Calculated properties

According to r²SCAN+rVV10, K2MgNpSe4 (P2/m) has an electron effective mass m_e* along the b direction of 5.0 m_0.

According to DFT-r2SCAN, orthorhombic PtRhNiCr (Pmmm) has an average partial charge on chromium by Bader partitioning of 1.05 e, an average partial charge on nickel by Bader partitioning of 0.15 e, an average partial charge on rhodium by Bader partitioning of -0.36 e and an average partial charge on platinum by Bader partitioning of -0.85 e.